zinc-blende GaAs, C substitutional on Ga, neutral charge state, 1 unpaired electron, defect concentration 1 × 10²⁰ cm⁻³ by r2SCAN + T-matrix and Boltzmann transport (remark: this method missed its lab check; leaves out scattering by the defect's spin or reorientation; the change in the bonds probably reaches beyond the atoms calculated) → lattice thermal conductivity κL at 300 K in the mass-only approximation for defect scattering 35.3 W m-1 K-1, lattice thermal conductivity at 300 K with defect scattering from force-constant changes only 27.6 W m-1 K-1
a-Ta2O5 slab with 4.7 surface OH per nm², reaction O-H* + HfCl4 → O-HfCl3* + HCl, A = 1.27 nm² per cell by r2SCAN+rVV10 (remark: not checked against measurements; one patch of a glass that a learned potential made; other bonds change too; the slab has a lower form) → ΔE_rxn (separated reactants → separated products) -1.47 eV, desorption energy of the gaseous by-product 0.30 eV
hydroxylated α-Al2O3(0001) surface with 15.3 bridging OH groups per nm², Cl atom (bonded to B; accepting 2 H bonds from O; one of 3 alike) of intact adsorbed BCl3, adsorbate coverage of 0.73 per nm² by r2SCAN ΔSCF on r2SCAN+rVV10 geometries (remark: not checked against measurements; a bond of the surface opens) → Cl 2p3/2 core-level shift with respect to B-bound Cl in gaseous BCl3 -3.34 eV, Cl 2p3/2 CLS in the initial-state approximation, relative to Cl bonded to B in isolated BCl3 molecules -2.20 eV, screening contribution to the Cl 2p3/2 binding energy shift with respect to Cl bound to B in gaseous BCl3 -1.14 eV
amorphous gallium-zinc oxide (1:2 Ga:Zn), Ga atom (bonded to 4 O at 1.81 to 1.99 Å), melt-quench model no. 2, without defects by LAK on r2SCAN geometries (remark: such values missed their lab check; a learned potential made the glass) → gallium-71 quadrupolar coupling C_Q 27.9 MHz